Formula	Space group	System	Theory	Remark	Result
Fe8Cr4Mg4B15C	Fmm2, No. 42	-	GGA-PBEsol	-	lattice constant a 5.802 Å; lattice constant b 11.44 Å; lattice constant c 17.07 Å
Hf2Mo2C3	P-1	neutral C vacancy (next to 3 Hf and 3 Mo), 35-atom cell	rev-vdW-DF2	-	density of states within about 0.4 eV of the Fermi level 0.422 states/eV per atom
Cr2NiS4	C2/m, No. 12	-	r²SCAN	-	calculated band gap 0.3 eV
Zn4PtY5 (101)	P4/mmm, No. 123	13.8 Å film	HSEsol	-	density of states within about 0.2 eV of the Fermi level 0.725 states/eV per atom
Cu4Si2SeS5	Cm	-	HSE	-	density 4.147 g/cm³; mean distance to the nearest neighbour 2.186 Å; lattice constant a 6.480 Å; lattice constant b 11.06 Å; lattice constant c 6.140 Å; β of the conventional cell 90.59 °
CoPt2Ge4	C2/m	(010) surface, 8.3 Å film	HSE12	doubtful: it includes the strain energy of another functional's geometry	surface energy 1.4 J/m2
Nb5Si3	Fmmm	Mg substituting for Si (9-fold site), 1 in 12	rMS-RPBEl	-	density of states within about 0.4 eV of the Fermi level 0.379 states/eV per atom
Au4Ca3	R-3, No. 148	substitutional silver on the gold site (site 1 of 3), 1 in 16	GAM	doubtful: it includes the strain energy of another functional's geometry	substitution energy 0.9 eV